DFT results

Task: estimate the r²SCAN+rVV10 shifted to the HSE06 gap result for CuGaIBr$_3$ in P1.
Answer: refractive index at long wavelengths 2.00, electronic permittivity 4.02, refractive index at 589 nm 2.08, birefringence at long wavelengths 0.065, birefringence at 589 nm 0.082 and Abbe number 18

Task: estimate the r²SCAN+rVV10 result for Sr$_2$MnNpSe$_5$ in Cmc2$_1$.
Answer: magnetisation 0.38 T